Simulation summary

Calculations on Cs2Sn2O3 (I4/mmm) (gap: G0W0, wavelength: 589, thickness: 500) with r2SCAN+rVV10 with independent particles and G0W0's gap, at 589 nm yield a refractive index at 589 nm, if that lies below the direct gap of 2.06 and a birefringence at 589 nm, if that lies below the direct gap of 0.009. Calculations on LiPaF$_6$ (#225) (gap: own, wavelength: 589, thickness: 500) with r2SCAN with independent particles and r2SCAN's gap, at 589 nm yield a refractive index at 589 nm, if that lies below the direct gap of 1.51 and a birefringence at 589 nm, if that lies below the direct gap of 0.000. With r2SCAN with independent particles and HSE06's gap, at 589 nm, we obtain for tetragonal rutile tin dioxide (gap: HSE06, wavelength: 589, thickness: 500) a refractive index at 589 nm, if that lies below the direct gap of 1.98 and a birefringence at 589 nm, if that lies below the direct gap of 0.074. With r2SCAN+rVV10 with independent particles and HSE06's gap, at 589 nm, we obtain for downeyite (selenium dioxide) (gap: HSE06, wavelength: 589, thickness: 500) a refractive index at 589 nm, if that lies below the direct gap of 2.03 and a birefringence at 589 nm, if that lies below the direct gap of 0.104. With r2SCAN+rVV10 with independent particles and HSE06's gap, at 589 nm, we obtain for Li2ThCl6 (P-31m) (gap: HSE06, wavelength: 589, thickness: 500) a refractive index at 589 nm, if that lies below the direct gap of 1.80 and a birefringence at 589 nm, if that lies below the direct gap of 0.002. Calculations on niobium pentoxide (#141) (gap: G0W0, wavelength: 589, thickness: 500) with r2SCAN with independent particles and G0W0's gap, at 589 nm yield a refractive index at 589 nm, if that lies below the direct gap of 2.35 and a birefringence at 589 nm, if that lies below the direct gap of 0.212. Calculations on ZnSnS$_2$ (#62) (gap: HSE06, wavelength: 589, thickness: 500) with r2SCAN with independent particles and HSE06's gap, at 589 nm yield a refractive index at 589 nm, if that lies below the direct gap of 3.05 and a birefringence at 589 nm, if that lies below the direct gap of 0.058. With r2SCAN+rVV10 with independent particles and HSE06's gap, at 589 nm, we obtain for rock salt barium oxide (#225) (gap: HSE06, wavelength: 589, thickness: 500) a refractive index at 589 nm, if that lies below the direct gap of 1.97 and a birefringence at 589 nm, if that lies below the direct gap of 0.000.